Calculated properties

r²SCAN gives TiZr2Ba3O9 (space group P4/mmm, tetragonal) (remark: doubtful) a directionally averaged hole effective mass (harmonic mean) of 1.369 m₀.

PBE predicts that In3I2Br (space group P-6m2, hexagonal) has a directionally averaged hole effective mass (harmonic mean) of 0.252 m₀, a shear modulus (VRH average) of 4.58 GPa, an E_Hill of 12.44 GPa, an elastic constant C11 of 17.04 GPa and an elastic constant C12 of 11.54 GPa.

PBEsol predicts that ordered In0.375Al0.625N (space group P3m1, trigonal) ([0001] axis strained uniaxially by +1.5%) has a directionally averaged hole effective mass (harmonic mean) of 0.525 m₀, a total energy per atom referenced to zero strain of 2.366 meV per atom and a σ (uniaxial, tension positive) of 4.262 GPa.

r²SCAN predicts that Ga4Br7 (space group R-3m) has a directionally averaged hole effective mass (harmonic mean) of 2.478 m₀.

PBE gives ordered In0.5Ga1.5O3 (space group Cm, monoclinic) ([001] axis strained uniaxially by +2.4%) (remark: doubtful: the differences between the cells may be largely numerical noise or rounding) a directionally averaged hole effective mass (harmonic mean) of 3.485 m₀.

PBEsol gives ordered Mg0.25Cd0.5Zn0.25S (space group Pm, monoclinic) (under biaxial strain of +2.4% in the (001) plane) a directionally averaged hole effective mass (harmonic mean) of 0.449 m₀, a total energy per atom referenced to zero strain of 7.321 meV per atom and a half-trace of the in-plane stress tensor (compression negative) of 2.153 GPa.

PBEsol gives a sheet of ordered In0.5Ga0.5S (remark: doubtful) a directionally averaged hole effective mass (harmonic mean) of 3.098 m₀.

BLYP gives SrCaTi2O6 (space group I-42m) (remark: doubtful) a directionally averaged hole effective mass (harmonic mean) of 1.763 m₀.

RPBE gives Ag3Na3K2Se4 (space group Cm, monoclinic) (remark: doubtful) a directionally averaged hole effective mass (harmonic mean) of 0.924 m₀.

LDA gives LiF (space group Fm-3m) (at 5 GPa) (remark: doubtful) a directionally averaged hole effective mass (harmonic mean) of 2.206 m₀.

GFN1-xTB (tight binding) gives ordered W0.75Mo0.25Se2 (space group P-6m2, hexagonal) a directionally averaged hole effective mass (harmonic mean) of 0.797 m₀.

GLLB-SC gives ordered Ga0.4Al0.6Sb (space group Cm, monoclinic) (biaxially strained by -4.5% in the (001) plane, cell otherwise fixed) a directionally averaged hole effective mass (harmonic mean) of 0.175 m₀.

PBEsol gives ordered InP0.5As0.25Sb0.25 (space group P-4m2, tetragonal) (at a pressure of 8 GPa) (remark: doubtful: the gap is so narrow that the bands may be inverted) a directionally averaged hole effective mass (harmonic mean) of 0.076 m₀.

PBEsol gives cubic potassium zinc fluoride ([001] axis strained uniaxially by +2%) (remark: doubtful) a directionally averaged hole effective mass (harmonic mean) of 1.089 m₀.

PBEsol+D3(BJ) predicts that ordered GaP0.4As0.4Sb0.2 (space group Cm, monoclinic) (biaxially strained by -4.5% in the (001) plane, cell otherwise fixed) (remark: doubtful) has a directionally averaged hole effective mass (harmonic mean) of 0.166 m₀.

PBEsol predicts that NbTaScLuO8 (space group P2, monoclinic) (remark: doubtful) has a directionally averaged hole effective mass (harmonic mean) of 2.148 m₀.